At the transition-state theory on r2SCAN+rVV10 (no better than guessing on published processes) level, the initial uptake of tricarbonyl(trimethylenemethane)ruthenium after the inhibitor trimethoxy(propyl)silane (100 Pa; a layer with a one-molecule gap in each cell wherever it stays) on clean Ru(0001) vs. amorphous SiO2 with 4.1 OH/nm² (precursor at 10 Pa) (remark: this method missed its lab check on sticking probabilities; first steps on ideal surfaces, not a film's selectivity; one patch of a glass that a learned potential made; the reference surface relaxed to a lower form; the slab has a lower form; this approach missed its lab check on selectivity; uptake on Ru(0001) may be too high) shows a decadic logarithm of the uptake rate ratio r(Ru(0001))/r(SiO2) at 150 °C of 7.6.